Calculated properties

prereaction complex for the ligand exchange MoCl4(g) + SiH(CH3)3(g) → MoHCl3(g) + SiCl(CH3)3(g), multiplicity = 3 / ωB97M-V//ωB97X-D3(BJ) (remark: not checked against measurements) / ΔH_298 with respect to the isolated reactants: -40.3 kJ mol⁻¹
the reactant complex of the gas-phase ligand exchange TaI5 + AlH3 → TaHI4 + AlH2I, singlet / PBE0-D3(BJ)//ωB97X-D3(BJ) (remark: not checked against measurements) / ΔH_298 with respect to the isolated reactants: -45.3 kJ mol⁻¹